{"formula": "amorphous gallium zinc oxide with an atomic Ga:Zn ratio of 1:1", "case": "O atom (bonded to 2 Ga and 1 Zn; 3.28 Å from the defect) (the lower in coupling of 2 such) at an O vacancy (charge +2; the missing O was bonded to 2 Ga and 1 Zn; nearest metals Ga at 2.0 Å, Ga at 2.4 Å, Zn at 2.7 Å, Ga at 3.5 Å and Ga at 3.7 Å)", "xc": "HSE06 on r2SCAN geometries", "remark": "such values missed their lab check; a learned potential made the glass", "C_Q(¹⁷O) [MHz]": 4.64}
{"formula": "amorphous phase of InGaZnO4 (3 K/ps quench)", "case": "O atom (neighbours Ga at 1.85 Å (which has 5 O), Zn at 2.15 Å (4 O), In at 2.23 Å (6 O), In at 2.25 Å (5 O); 2.44 Å from the defect) at an O vacancy (charge +2; the missing O was bonded to 2 In and 1 Ga; nearest metals Ga at 2.3 Å, In at 2.5 Å, Zn at 2.6 Å, In at 2.9 Å and Zn at 3.2 Å)", "xc": "HSE06 on r2SCAN geometries", "remark": "such values missed their lab check; a learned potential made the glass; includes a lasting rearrangement of the glass", "C_Q(¹⁷O) [MHz]": 4.05, "asymmetry parameter η of the electric field gradient tensor": 0.51}